Simulation summary

[r²SCAN with spin–orbit coupling + Boltzmann transport with a constant mean free path] Pt₂Te₃ in R3̄m, r2SCAN-relaxed structure (remark: not checked against measurements; without dispersion, so weakly bound layers or chains may lie too far apart): orbital contribution to the transverse MR ratio (3-axis avg., B·λ = 100 T·nm) = 2.0 %, orbital contribution to the transverse MR ratio (3-axis avg., B·λ = 1000 T·nm) = 73 %, orbital LMR at B × MFP = 100 T nm (mean of three axes) = 2.7 %, orbital LMR at B × MFP = 1000 T nm (mean of three axes) = 78 %
[rev-vdW-DF2] CHCHCHC(CH)CHC on Rh(111) (remark: this method missed its lab check): formation energy ΔE_f with respect to gaseous CH₄ and H₂ = 6.60 eV
[r²SCAN] Tl on Pd's site in amorphous Pd78Cu6Si16, mean over sites (remark: a learned potential made the glass): Bader charge of Tl = 0.40 e, volume assigned to thallium by Bader partitioning of the charge density = 17.7 Å³, on-site magnetic moment of Tl = 0.0 μB, nearest-neighbor distance of Tl = 2.67 angstrom
[ωB97X-D3(BJ)] gaseous SiHFBr2⁻, doublet, anion of: dibromofluorosilane: net Hirshfeld charge on the Si atom = 0.14 e, net Hirshfeld charge on the H atom = -0.11 e, net Hirshfeld charge on the F atom = -0.25 e, Hirshfeld partial charge on each bromine atom = -0.39 e, Hirshfeld spin population on the Si atom = 0.55, Hirshfeld spin population on the H atom = 0.04